Relaxed structures from a DFT study of these cases:
- N on Si's site with added H near the interface of SiO2 on Si(001) (model 3)
- N on Si's site near the interface of SiO2 on Si(001) (model 3)

They can include metastable forms and reference structures, such as a clean host or a free molecule. Learned potentials proposed many of the starting structures, and made any amorphous part.

A periodic cell (H6NO69Si132, charge -1), relaxed in r2SCAN:
208
Lattice="10.8886 0 0 0 10.8886 0 0.5359 0.1607 30.0152" pbc="T T T"
O 2.849 8.161 0.169
O 8.352 2.673 0.269
Si 1.698 7.069 0.641
Si 4.45 4.086 0.662
Si 3.968 9.282 0.658
Si 1.329 1.26 0.75
Si 7.282 1.533 0.809
Si 7.508 7.341 0.806
Si 9.193 9.072 0.782
Si 9.467 3.74 0.865
Si 2.868 5.383 1.88
Si 8.367 5.477 2.02
Si 0.144 8.175 2.017
Si 5.627 8.179 1.966
Si 2.864 10.884 2.01
Si 5.716 2.745 2.096
Si 8.335 10.808 2.128
Si 0.074 2.578 2.208
Si 1.527 4.053 3.341
Si 4.287 6.732 3.294
Si 4.267 1.352 3.365
Si 9.753 6.762 3.419
Si 1.52 9.523 3.412
Si 6.879 9.533 3.45
Si 7.033 4.108 3.465
Si 9.669 1.216 3.555
Si 2.891 2.708 4.719
Si 2.946 8.115 4.697
Si 8.314 8.139 4.741
Si 8.336 2.657 4.83
Si 0.208 5.397 4.761
Si 5.618 5.447 4.77
Si 5.573 10.898 4.815
Si 0.174 10.794 4.863
Si 1.54 1.335 6.111
Si 9.719 4.043 6.122
Si 4.257 4.062 6.094
Si 1.571 6.783 6.078
Si 6.957 1.299 6.213
Si 6.99 6.79 6.154
Si 9.671 9.441 6.181
Si 4.272 9.484 6.162
Si 0.176 2.681 7.478
Si 5.604 2.729 7.488
Si 2.899 5.422 7.456
Si 8.406 5.441 7.474
Si 0.154 8.043 7.465
Si 2.863 10.85 7.475
Si 5.687 8.167 7.583
Si 8.304 10.766 7.602
Si 4.226 1.352 8.795
Si 9.652 1.358 8.839
Si 1.554 4.037 8.805
Si 6.978 4.125 8.807
Si 4.218 6.817 8.831
Si 1.444 9.494 8.793
Si 9.682 6.804 8.883
Si 7.024 9.427 9.162
Si 11.057 5.395 10.084
Si 2.894 2.701 10.169
Si 8.283 2.746 10.199
Si 5.688 5.566 10.162
Si 2.822 8.19 10.18
Si 10.893 10.769 10.167
Si 5.544 10.932 10.194
N 7.855 8.565 10.518
Si 9.272 9.367 11.344
Si 7.055 7.162 11.374
Si 1.437 1.327 11.482
Si 9.678 4.138 11.507
Si 4.27 4.157 11.507
Si 1.453 6.765 11.484
Si 4.135 9.625 11.536
Si 6.842 1.442 11.562
Si 10.801 8.084 12.687
Si 11.023 2.73 12.823
Si 8.312 5.614 12.769
Si 5.547 8.268 12.797
Si 8.166 10.859 12.793
Si 2.883 5.478 12.856
Si 2.777 10.956 12.935
Si 5.529 2.83 12.974
Si 9.563 1.34 14.029
Si 1.3 9.451 14.013
Si 1.541 4.07 14.183
Si 6.952 4.277 14.23
Si 4.245 6.921 14.166
Si 9.627 6.822 14.303
Si 6.825 9.573 14.252
Si 4.153 1.45 14.357
Si 10.831 10.775 15.348
Si 8.322 2.742 15.443
Si 2.725 8.209 15.422
Si 11.066 5.401 15.54
Si 5.733 5.798 15.614
Si 8.215 8.231 15.616
Si 3.009 3.01 15.736
Si 5.512 10.937 15.668
O 1.041 0.865 16.086
Si 10.066 3.654 16.724
Si 4.184 4.672 16.833
Si 1.746 6.597 16.821
Si 3.914 9.641 16.843
Si 7.209 1.213 16.866
Si 9.347 9.805 16.872
Si 0.78 2.017 17.196
O 2.288 2.633 17.222
Si 6.868 7.168 17.229
O 8.306 0.094 17.385
O 2.984 5.67 17.38
H 3.015 10.552 17.608
H 9.663 4.033 18.093
O 4.963 4.071 18.139
O 1.023 7.266 18.125
O 6.71 2.055 18.179
O 9.93 9.054 18.222
Si 5.311 8.548 18.338
O 11.162 1.251 18.534
Si 6.267 3.454 18.855
O 7.516 4.497 18.892
O 9.524 6.477 18.91
Si 10.577 7.721 18.898
Si 7.947 6.064 19.102
O 5.918 9.838 19.193
O 4.74 7.526 19.512
Si 10.897 1.245 20.119
O 5.814 3.149 20.364
O 11.031 8.135 20.399
O 9.311 1.179 20.498
O 4.654 0.801 20.748
O 0.648 2.601 20.692
O 7.715 6.342 20.71
Si 5.627 10.404 20.685
O 0.684 10.778 20.72
O 3.24 2.957 21.036
Si 4.554 7.67 21.118
Si 4.712 2.349 21.222
O 7.027 10.871 21.324
O 1.581 4.961 21.418
Si 10.926 9.432 21.356
O 3.035 7.255 21.488
O 4.905 9.207 21.519
Si 8.579 0.235 21.606
Si 1.765 3.341 21.582
O 9.346 9.699 21.623
O 5.518 6.693 21.97
Si 7.014 6.117 22.158
Si 2.331 6.068 22.328
O 6.985 4.556 22.622
O 5.229 2.512 22.753
O 0.789 9.155 22.752
O 8.722 0.929 23.052
O 1.501 2.827 23.09
O 3.472 5.24 23.126
O 1.346 6.694 23.439
O 7.727 6.949 23.359
Si 6.217 3.493 23.588
H 1.963 3.235 23.83
Si 0.673 8.073 23.942
O 10.027 7.764 24.256
O 7.224 2.559 24.439
Si 8.095 1.195 24.508
O 5.348 4.344 24.658
Si 3.929 5.104 24.661
Si 8.597 7.21 24.7
O 7.186 10.798 24.95
O 2.762 4.189 25.33
O 4.065 6.557 25.338
O 1.383 8.641 25.259
O 9.338 1.429 25.517
O 8.767 5.81 25.517
O 7.956 8.349 25.668
O 5.443 8.817 25.757
Si 6.892 9.542 25.946
H 2.869 10.585 25.888
O 0.783 2.663 26.185
Si 4.549 7.638 26.446
Si 2.159 9.428 26.441
Si 2.061 3.543 26.64
Si 10.171 2.215 26.654
O 9.375 3.596 26.983
Si 9 5.179 26.995
O 3.24 8.368 27.065
O 3.153 2.595 27.355
O 5.324 4.125 27.429
O 1.094 9.946 27.543
O 6.957 10.154 27.45
O 1.658 4.758 27.614
O 5.402 6.806 27.554
O 10.217 6.005 27.707
O 5.405 1.414 27.754
O 7.624 5.361 27.815
O 10.349 1.163 27.88
Si 4.606 2.791 28.035
Si 6.045 5.421 28.115
Si 6.178 0.201 28.524
Si 0.602 5.5 28.589
Si 11.045 10.754 28.588
O 9.958 9.723 29.216
O 1.402 6.693 29.326
O 5.119 10.16 29.322
H 7.766 7.258 29.385
O 7.236 0.9 29.514
O 4.47 3.084 29.62
O 10.923 4.412 29.628
O 5.808 5.325 29.72
H 2.413 2.383 29.806
O 1.014 0.342 29.863

A periodic cell (H6NO69Si132, net moment 1 μB), relaxed in r2SCAN:
208
Lattice="10.8886 0 0 0 10.8886 0 0.5359 0.1607 30.0152" pbc="T T T"
O 2.842 8.167 0.168
O 8.345 2.679 0.265
Si 1.688 7.074 0.627
Si 3.96 9.289 0.646
Si 1.319 1.263 0.743
Si 4.439 4.091 0.651
Si 7.274 1.539 0.796
Si 7.497 7.346 0.801
Si 9.183 9.078 0.776
Si 9.462 3.747 0.852
Si 2.856 5.389 1.869
Si 8.358 5.481 2.009
Si 0.137 8.182 2.006
Si 5.615 8.186 1.96
Si 2.858 10.891 2.002
Si 5.707 2.75 2.085
Si 8.326 10.818 2.121
Si 0.068 2.588 2.199
Si 1.52 4.06 3.333
Si 4.269 6.737 3.283
Si 4.26 1.358 3.357
Si 9.746 6.768 3.405
Si 1.511 9.532 3.401
Si 6.869 9.542 3.439
Si 9.662 1.23 3.545
Si 7.022 4.114 3.453
Si 2.884 2.714 4.71
Si 0.198 5.406 4.75
Si 2.937 8.127 4.691
Si 8.307 8.145 4.721
Si 8.322 2.663 4.823
Si 5.598 5.447 4.753
Si 0.171 10.812 4.848
Si 5.564 10.904 4.807
Si 1.535 1.346 6.106
Si 9.721 4.041 6.109
Si 4.245 4.066 6.089
Si 1.569 6.78 6.069
Si 6.963 6.807 6.123
Si 6.947 1.305 6.207
Si 4.265 9.493 6.157
Si 9.652 9.465 6.152
Si 8.331 5.409 7.431
Si 0.179 8.114 7.43
Si 0.169 2.686 7.478
Si 5.589 2.728 7.482
Si 2.895 5.429 7.456
Si 2.862 10.863 7.47
Si 5.678 8.167 7.575
Si 8.305 10.778 7.593
Si 9.793 6.675 8.727
Si 4.231 1.346 8.799
Si 9.654 1.359 8.84
Si 1.551 4.04 8.801
Si 6.957 4.107 8.823
Si 4.219 6.817 8.831
Si 1.461 9.514 8.811
Si 7.052 9.404 9.143
Si 0.186 5.378 10.149
Si 2.897 2.702 10.177
Si 8.282 2.737 10.201
Si 5.681 5.564 10.167
Si 2.834 8.192 10.182
Si 10.9 10.782 10.174
Si 5.56 10.917 10.196
N 7.964 8.467 10.43
Si 9.287 9.36 11.346
Si 7.075 7.148 11.369
Si 1.444 1.331 11.495
Si 9.661 4.12 11.532
Si 4.27 4.155 11.519
Si 1.471 6.786 11.507
Si 4.144 9.624 11.543
Si 6.843 1.437 11.567
Si 10.812 8.086 12.715
Si 11.029 2.726 12.842
Si 8.313 5.606 12.795
Si 5.565 8.268 12.795
Si 8.166 10.85 12.795
Si 2.89 5.476 12.873
Si 2.788 10.956 12.944
Si 5.531 2.826 12.983
Si 9.57 1.324 14.035
Si 1.317 9.453 14.031
Si 1.544 4.072 14.201
Si 6.951 4.267 14.249
Si 4.266 6.915 14.171
Si 9.632 6.82 14.321
Si 6.834 9.568 14.263
Si 4.158 1.448 14.369
Si 8.331 2.73 15.448
Si 2.744 8.203 15.427
Si 10.842 10.771 15.365
Si 11.069 5.399 15.558
Si 5.743 5.796 15.631
Si 8.222 8.23 15.63
Si 5.518 10.934 15.675
Si 3.015 3.008 15.751
O 1.047 0.878 16.081
Si 10.069 3.647 16.735
Si 4.19 4.67 16.849
Si 1.753 6.598 16.834
Si 3.922 9.639 16.85
Si 7.214 1.209 16.877
Si 9.357 9.803 16.89
Si 0.786 2.013 17.211
O 2.293 2.632 17.232
Si 6.877 7.167 17.244
O 2.988 5.667 17.387
O 8.311 10.979 17.389
H 3.014 10.554 17.596
H 9.65 4.027 18.097
O 4.971 4.069 18.148
O 1.03 7.277 18.127
O 6.715 2.058 18.179
O 9.933 9.05 18.233
Si 5.315 8.55 18.353
O 11.166 1.234 18.535
Si 6.274 3.453 18.868
O 7.523 4.497 18.893
O 9.534 6.472 18.912
Si 10.585 7.719 18.914
Si 7.96 6.06 19.117
O 5.92 9.843 19.196
O 4.739 7.524 19.513
Si 10.904 1.239 20.127
O 5.825 3.143 20.373
O 11.038 8.133 20.411
O 9.317 1.175 20.5
O 0.659 2.601 20.679
O 7.722 6.342 20.717
Si 5.631 10.406 20.695
O 0.692 10.775 20.727
O 4.657 0.801 20.754
O 3.247 2.963 21.028
Si 4.552 7.668 21.124
Si 4.714 2.349 21.23
O 7.033 10.87 21.325
O 1.582 4.961 21.416
Si 10.932 9.432 21.371
O 3.033 7.256 21.488
O 4.909 9.204 21.52
Si 8.585 0.235 21.612
Si 1.771 3.342 21.578
O 9.351 9.699 21.629
O 5.517 6.687 21.965
Si 7.013 6.115 22.165
Si 2.331 6.066 22.329
O 6.986 4.554 22.625
O 5.226 2.515 22.761
O 0.793 9.154 22.766
O 8.726 0.934 23.054
O 1.507 2.819 23.081
O 3.476 5.24 23.123
O 1.349 6.69 23.444
O 7.718 6.954 23.363
Si 6.216 3.495 23.593
H 1.965 3.225 23.825
Si 0.672 8.065 23.951
O 10.024 7.753 24.255
O 7.223 2.56 24.444
Si 8.093 1.196 24.509
O 5.35 4.35 24.663
Si 3.929 5.105 24.659
Si 8.592 7.21 24.702
O 7.183 10.798 24.944
O 2.762 4.185 25.325
O 4.056 6.557 25.342
O 1.371 8.629 25.276
O 9.331 1.424 25.526
O 8.752 5.808 25.519
O 7.957 8.351 25.672
O 5.441 8.816 25.748
Si 6.889 9.542 25.938
H 2.851 10.59 25.879
O 0.775 2.666 26.18
Si 4.545 7.643 26.442
Si 2.154 9.429 26.442
Si 2.054 3.546 26.631
Si 10.167 2.217 26.653
O 9.371 3.597 26.99
Si 8.989 5.179 26.994
O 3.243 8.378 27.068
O 3.14 2.598 27.359
O 5.312 4.131 27.431
O 6.949 10.156 27.445
O 1.65 4.763 27.604
O 5.399 6.814 27.554
O 1.098 9.947 27.556
O 10.204 6.01 27.709
O 5.398 1.421 27.754
O 7.618 5.359 27.825
O 10.351 1.171 27.887
Si 4.595 2.796 28.03
Si 6.037 5.427 28.111
Si 6.172 0.205 28.512
Si 0.595 5.505 28.576
Si 11.039 10.757 28.587
O 9.947 9.727 29.215
O 1.394 6.7 29.318
O 5.114 10.168 29.32
H 7.754 7.263 29.382
O 7.23 0.9 29.51
O 4.458 3.085 29.62
O 10.926 4.421 29.628
O 5.796 5.333 29.72
H 2.402 2.38 29.794
O 0.995 0.337 29.88

A periodic cell (H6NO69Si132, charge +1), relaxed in r2SCAN:
208
Lattice="10.8886 0 0 0 10.8886 0 0.5359 0.1607 30.0152" pbc="T T T"
O 2.796 8.204 0.17
O 8.308 2.721 0.26
Si 4.393 4.127 0.643
Si 1.642 7.111 0.615
Si 3.916 9.327 0.633
Si 1.269 1.3 0.733
Si 7.237 1.578 0.782
Si 9.424 3.789 0.84
Si 7.434 7.401 0.798
Si 9.128 9.129 0.773
Si 2.804 5.425 1.869
Si 2.814 0.044 1.984
Si 8.316 5.535 1.986
Si 0.08 8.219 1.991
Si 5.549 8.226 1.97
Si 5.669 2.792 2.071
Si 8.287 10.879 2.13
Si 10.914 2.632 2.2
Si 4.21 1.409 3.328
Si 1.469 4.106 3.344
Si 4.184 6.782 3.301
Si 6.97 4.186 3.421
Si 9.706 6.802 3.399
Si 1.44 9.586 3.369
Si 6.826 9.582 3.421
Si 9.609 1.308 3.567
Si 2.842 2.753 4.705
Si 5.544 5.49 4.743
Si 2.795 8.157 4.697
Si 8.263 8.184 4.705
Si 5.514 0.061 4.765
Si 8.289 2.802 4.824
Si 0.146 5.451 4.775
Si 0.127 10.862 4.839
Si 1.477 1.404 6.102
Si 6.864 1.432 6.11
Si 4.183 4.124 6.085
Si 6.926 6.842 6.103
Si 9.614 9.498 6.129
Si 4.137 9.569 6.063
Si 9.663 4.163 6.197
Si 1.436 6.835 6.161
Si 8.305 0.061 7.439
Si 5.516 8.176 7.431
Si 11.016 2.739 7.494
Si 5.539 2.781 7.468
Si 2.843 5.473 7.475
Si 2.803 10.903 7.455
Si 8.277 5.554 7.562
Si 10.903 8.162 7.572
Si 6.697 9.779 8.621
Si 4.165 1.403 8.761
Si 1.491 4.1 8.828
Si 6.94 4.098 8.824
Si 1.463 9.525 8.815
Si 9.653 1.367 8.86
Si 4.215 6.822 8.852
Si 9.508 6.932 9.118
Si 5.5 0.089 10.199
Si 2.861 2.735 10.192
Si 8.294 2.741 10.207
Si 11.012 5.437 10.197
Si 5.697 5.537 10.176
Si 2.829 8.179 10.191
Si 10.925 10.767 10.184
N 8.546 7.883 10.378
Si 9.467 9.176 11.339
Si 7.266 6.96 11.367
Si 1.489 1.29 11.51
Si 4.307 4.113 11.528
Si 1.526 6.742 11.546
Si 4.196 9.561 11.532
Si 6.899 1.393 11.556
Si 9.706 4.06 11.576
Si 5.716 8.221 12.711
Si 8.202 10.703 12.702
Si 10.945 8.05 12.813
Si 11.081 2.661 12.87
Si 2.951 5.425 12.895
Si 8.357 5.473 12.893
Si 2.857 10.906 12.949
Si 5.58 2.768 12.985
Si 9.62 1.187 13.976
Si 4.395 6.86 14.125
Si 1.441 9.4 14.098
Si 1.593 4.026 14.227
Si 6.999 4.155 14.309
Si 9.69 6.764 14.347
Si 6.901 9.507 14.257
Si 4.213 1.401 14.375
Si 8.403 2.602 15.424
Si 2.876 8.125 15.433
Si 10.907 10.701 15.379
Si 11.123 5.353 15.589
Si 5.81 5.739 15.647
Si 8.28 8.175 15.641
Si 5.587 10.885 15.664
Si 3.068 2.956 15.768
O 1.069 0.874 16.055
Si 10.109 3.586 16.722
Si 4.003 9.593 16.847
Si 7.282 1.144 16.889
Si 4.245 4.621 16.865
Si 1.822 6.547 16.854
Si 9.416 9.743 16.907
Si 0.83 1.974 17.225
O 2.346 2.575 17.243
Si 6.937 7.121 17.265
O 3.04 5.603 17.413
O 8.364 10.908 17.409
H 3.06 10.513 17.542
O 5.047 4.025 18.147
H 9.607 3.95 18.057
O 1.098 7.249 18.132
O 6.788 2.022 18.168
O 9.986 8.987 18.242
Si 5.374 8.524 18.371
O 11.203 1.174 18.53
Si 6.344 3.406 18.88
O 7.585 4.458 18.919
O 9.606 6.415 18.93
Si 10.649 7.67 18.935
Si 8.026 6.018 19.141
O 5.971 9.819 19.209
O 4.76 7.505 19.509
Si 10.943 1.208 20.128
O 5.883 3.085 20.375
O 11.089 8.101 20.428
O 9.356 1.156 20.501
O 0.707 2.578 20.646
O 7.764 6.328 20.727
Si 5.662 10.385 20.708
O 0.727 10.746 20.736
O 4.677 0.773 20.759
O 3.29 2.963 20.994
Si 4.569 7.648 21.122
Si 4.742 2.325 21.227
O 7.061 10.864 21.333
O 1.606 4.945 21.406
Si 10.96 9.407 21.381
O 3.047 7.245 21.484
O 4.94 9.178 21.522
Si 8.616 0.218 21.613
Si 1.811 3.326 21.553
O 9.375 9.675 21.614
O 5.533 6.654 21.944
Si 7.031 6.103 22.167
Si 2.343 6.055 22.326
O 7.003 4.544 22.626
O 5.233 2.509 22.761
O 0.795 9.139 22.79
O 8.759 0.913 23.057
O 1.556 2.786 23.052
O 3.49 5.234 23.122
O 1.357 6.675 23.44
O 7.709 6.959 23.366
Si 6.225 3.489 23.593
H 2.002 3.198 23.799
Si 0.669 8.039 23.963
O 10.024 7.715 24.265
O 7.238 2.554 24.433
Si 8.105 1.19 24.5
O 5.358 4.343 24.666
Si 3.939 5.105 24.658
Si 8.578 7.207 24.708
O 7.186 10.8 24.936
O 2.765 4.197 25.328
O 4.064 6.559 25.34
O 1.351 8.598 25.301
O 9.332 1.422 25.53
O 8.702 5.805 25.53
O 7.955 8.36 25.675
O 5.435 8.829 25.738
Si 6.884 9.551 25.93
H 2.807 10.59 25.875
O 0.758 2.695 26.171
Si 4.542 7.656 26.432
Si 2.133 9.422 26.449
Si 10.157 2.232 26.648
Si 2.038 3.567 26.625
O 9.349 3.602 26.999
Si 8.959 5.181 27.001
O 3.243 8.388 27.07
O 3.111 2.614 27.368
O 5.285 4.155 27.442
O 6.928 10.175 27.439
O 1.633 4.784 27.604
O 5.401 6.839 27.552
O 1.085 9.938 27.58
O 10.176 6.023 27.703
O 5.378 1.449 27.761
O 10.354 1.192 27.888
O 7.603 5.358 27.861
Si 4.566 2.819 28.032
Si 6.018 5.449 28.114
Si 6.15 0.225 28.5
Si 0.572 5.528 28.562
Si 11.02 10.77 28.584
O 9.905 9.761 29.216
O 1.36 6.731 29.308
O 5.089 10.192 29.315
H 7.688 7.322 29.379
O 7.205 0.914 29.512
O 4.417 3.112 29.625
O 10.908 4.454 29.634
O 5.752 5.371 29.725
H 2.341 2.421 29.781
O 0.957 0.349 29.896

A periodic cell (H6NO69Si132, net moment 1 μB), relaxed in r2SCAN:
208
Lattice="10.8886 0 0 0 10.8886 0 0.5359 0.1607 30.0152" pbc="T T T"
O 2.787 8.216 0.166
O 8.297 2.73 0.258
Si 1.634 7.123 0.622
Si 3.907 9.339 0.642
Si 1.263 1.315 0.738
Si 4.383 4.135 0.652
Si 7.227 1.589 0.791
Si 9.411 3.8 0.845
Si 7.421 7.418 0.796
Si 9.116 9.141 0.775
Si 2.796 5.438 1.874
Si 2.804 0.059 1.987
Si 8.304 5.553 1.98
Si 0.065 8.231 1.988
Si 5.539 8.239 1.978
Si 5.658 2.802 2.076
Si 8.276 10.888 2.135
Si 10.9 2.641 2.202
Si 4.203 1.415 3.339
Si 1.459 4.115 3.346
Si 4.172 6.799 3.311
Si 6.96 4.21 3.416
Si 9.692 6.816 3.404
Si 1.419 9.599 3.366
Si 6.817 9.593 3.433
Si 9.593 1.322 3.574
Si 2.832 2.765 4.707
Si 2.776 8.181 4.691
Si 8.256 8.193 4.718
Si 5.504 0.072 4.777
Si 8.267 2.824 4.816
Si 0.135 5.462 4.776
Si 5.537 5.508 4.75
Si 0.11 10.871 4.844
Si 1.472 1.406 6.103
Si 6.879 1.44 6.11
Si 4.18 4.13 6.086
Si 6.912 6.858 6.123
Si 9.6 9.516 6.149
Si 4.134 9.554 6.067
Si 9.654 4.167 6.195
Si 1.431 6.845 6.159
Si 8.257 0.061 7.441
Si 5.521 8.222 7.436
Si 2.805 10.912 7.449
Si 11.006 2.739 7.492
Si 5.532 2.781 7.462
Si 2.843 5.486 7.473
Si 8.279 5.562 7.567
Si 10.895 8.161 7.577
Si 6.791 9.687 8.73
Si 4.154 1.416 8.773
Si 9.64 1.352 8.841
Si 1.483 4.108 8.818
Si 6.938 4.095 8.818
Si 4.231 6.836 8.834
Si 1.466 9.527 8.808
Si 9.523 6.918 9.133
Si 5.493 0.096 10.148
Si 2.847 2.749 10.174
Si 8.291 2.729 10.2
Si 11.017 5.431 10.195
Si 5.702 5.543 10.168
Si 2.84 8.182 10.183
Si 10.919 10.763 10.174
N 8.61 7.816 10.44
Si 9.484 9.159 11.343
Si 7.284 6.94 11.373
Si 1.49 1.287 11.496
Si 6.884 1.373 11.534
Si 4.309 4.113 11.515
Si 1.536 6.742 11.537
Si 4.215 9.576 11.512
Si 9.707 4.049 11.566
Si 5.724 8.219 12.692
Si 8.207 10.695 12.682
Si 10.964 8.046 12.815
Si 11.084 2.652 12.86
Si 2.958 5.424 12.886
Si 8.363 5.455 12.895
Si 2.863 10.902 12.932
Si 5.583 2.76 12.968
Si 9.619 1.18 13.964
Si 4.4 6.865 14.112
Si 1.451 9.402 14.095
Si 1.595 4.024 14.214
Si 6.904 9.504 14.242
Si 6.998 4.143 14.303
Si 9.696 6.758 14.337
Si 4.212 1.4 14.361
Si 8.405 2.593 15.417
Si 2.883 8.125 15.43
Si 10.908 10.698 15.368
Si 11.128 5.352 15.581
Si 5.81 5.735 15.635
Si 8.283 8.171 15.629
Si 5.591 10.886 15.65
Si 3.069 2.954 15.756
O 1.066 0.867 16.06
Si 10.109 3.586 16.71
Si 1.827 6.544 16.846
Si 4.011 9.595 16.84
Si 7.286 1.139 16.881
Si 4.246 4.618 16.85
Si 9.417 9.739 16.893
Si 0.829 1.978 17.215
O 2.346 2.575 17.237
Si 6.937 7.118 17.253
O 3.043 5.599 17.413
O 8.365 10.9 17.409
H 3.071 10.511 17.547
H 9.611 3.947 18.049
O 5.048 4.019 18.136
O 1.102 7.239 18.133
O 6.794 2.014 18.169
O 9.99 8.985 18.234
Si 5.379 8.522 18.36
O 11.206 1.187 18.532
Si 6.344 3.403 18.867
O 7.584 4.456 18.921
O 9.604 6.414 18.933
Si 10.65 7.667 18.924
Si 8.022 6.02 19.13
O 5.979 9.811 19.211
O 4.759 7.508 19.506
Si 10.938 1.212 20.123
O 5.879 3.087 20.366
O 11.086 8.102 20.422
O 9.35 1.157 20.498
O 0.696 2.579 20.662
O 7.759 6.33 20.721
Si 5.662 10.384 20.702
O 0.721 10.75 20.733
O 4.676 0.773 20.753
O 3.284 2.959 20.991
Si 4.566 7.651 21.115
Si 4.741 2.326 21.216
O 7.055 10.865 21.339
O 1.604 4.945 21.406
Si 10.955 9.408 21.371
O 3.044 7.248 21.48
O 4.935 9.181 21.521
Si 8.612 0.219 21.609
Si 1.809 3.326 21.555
O 9.371 9.676 21.61
O 5.528 6.658 21.942
Si 7.027 6.107 22.159
Si 2.339 6.06 22.322
O 6.998 4.548 22.621
O 5.228 2.512 22.752
O 0.792 9.143 22.781
O 8.758 0.914 23.054
O 1.562 2.793 23.058
O 3.485 5.24 23.121
O 1.348 6.679 23.433
O 7.703 6.962 23.362
Si 6.219 3.493 23.585
H 2.004 3.211 23.804
Si 0.663 8.045 23.957
O 10.015 7.726 24.256
O 7.232 2.557 24.424
Si 8.102 1.195 24.496
O 5.351 4.344 24.658
Si 3.935 5.112 24.658
Si 8.572 7.215 24.705
O 7.183 10.806 24.934
O 2.758 4.21 25.328
O 4.065 6.568 25.333
O 1.345 8.603 25.294
O 9.329 1.433 25.522
O 8.701 5.814 25.527
O 7.948 8.368 25.67
O 5.43 8.837 25.739
Si 6.878 9.56 25.935
H 2.801 10.592 25.872
O 0.753 2.706 26.165
Si 4.538 7.662 26.433
Si 2.123 9.426 26.448
Si 10.153 2.241 26.646
Si 2.032 3.578 26.627
O 9.342 3.611 26.99
Si 8.956 5.191 27.001
O 3.233 8.39 27.063
O 3.108 2.623 27.359
O 5.28 4.161 27.436
O 6.921 10.188 27.438
O 5.395 6.843 27.548
O 1.625 4.794 27.603
O 1.071 9.945 27.57
O 10.174 6.031 27.697
O 5.368 1.454 27.759
O 10.349 1.199 27.879
O 7.596 5.366 27.852
Si 4.56 2.827 28.034
Si 6.011 5.453 28.118
Si 6.142 0.234 28.508
Si 0.565 5.536 28.569
Si 11.015 10.779 28.586
O 9.897 9.776 29.213
O 1.355 6.738 29.308
O 5.082 10.196 29.314
H 7.669 7.344 29.377
O 7.198 0.929 29.51
O 4.407 3.125 29.622
O 10.892 4.458 29.627
O 5.746 5.374 29.723
H 2.325 2.441 29.784
O 0.963 0.363 29.882
